Task: estimate the HSE06@PBE result for N on the O site (N_O) (site 2 of 6) in ordered Ga2Sn0.5Si0.5O5 [#38] (10% N doping).
Answer: computed gap between filled and empty levels 1.710 eV, net spin moment of the cell 1 μB and largest spin moment on one atom 0.286 μB

Q: What does PBEsol give for In substituting for Zr (site 1 of 2) in Zr3GeO8 [Cmmm] (1 in 12)?
A: The lattice constant a is 6.714 Å, the lattice constant b is 6.722 Å, the lattice constant c is 6.338 Å, the mean distance from the doped site to its 6 nearest neighbours is 2.161 Å and the change in volume per atom is 0.345 %.